DFT results

Ti₂Si₅C₇ in R3m, -2.25% biaxial strain in (0001), no Poisson relaxation by PBEsol → electron band mass 0.54 m₀
C₃₂H₃₀O₈S₂ in P-1, under an applied pressure of 1 GPa by v2-sregTM (remark: doubtful: the result may have an error that comes from the set-up or the analysis) → electron band mass 4.08 m₀
hexagonal cadmium(II) selenide, [11-20], [0001] shear strain component = +6.75% by TPSS → electron band mass 0.07 m₀; vs observed: unstrained CdSe (P63mc): electron mass 0.13 m_e (at Γ)
Ga2SSe2 in C2/m, on the lattice of Sc2SSe2 by AM05 → electron band mass 0.41 m₀
GaAlPAs in P3m1 by BEEF-vdW → electron band mass 0.09 m₀
CuGaSiTe4 in I-4 by rSCAN → electron band mass 0.39 m₀
Li5PTe in P4/mmm by WC → electron band mass 0.43 m₀
Mg2YBiO6 in R3 by HSE06 → electron band mass 0.53 m₀
BaAl₂TiO₆ in R3, R3 ordering, 67% unlike pairs by PBEsol → electron band mass 2.89 m₀
CuAlSnSe4 in Imma by r2SCAN → electron band mass 0.13 m₀
Ti₂SnZrS₈ in P3m1 by HLE16 (remark: doubtful) → electron band mass 1.46 m₀
barium metastannate (BaSnO₃) in P4/mmm, fixed BaTiO₃ cell by MS2 → electron band mass 0.24 m₀; vs observed: BaSnO3 (cubic perovskite, Pm-3m): electron mass 0.19 m_e (film, 1.6e+19 carriers per cm³, n-type, at or below this carrier density)
CaVAsO₆ in P312 by MGGAC → electron band mass 1.18 m₀
K₂TiPoO₆ in Fm-3m by r2SCAN → electron band mass 0.34 m₀
beta-CuCNS in P6₃mc, [0001], [11-20] shear strain component = +3.38% by HSE06 → electron band mass 0.79 m₀
CsRbSn₂O₃ in R-3m, [1-100], [0001] shear strain component = +3.6% by r2SCAN → electron band mass 0.32 m₀